ordered Mg<sub>0.75</sub>Cd<sub>0.25</sub>Te in P-43m, No. 215, interstitial Co, atomically ordered alloy
functional: DD-RSH-CAM
remark: a lower state may be missing; this method missed its lab check on levels
300 K emission peak width (FWHM) for capture of a VBM hole by the +1 charge state: 0.32 eV

α-TeO2 in P41212, vanadium (V, which isn't a vacancy) on Te's site
functional: HSE06
remark: this method missed its lab check on levels
300 K emission peak width (FWHM) for capture of a VBM hole by the -1 charge state: 0.78 eV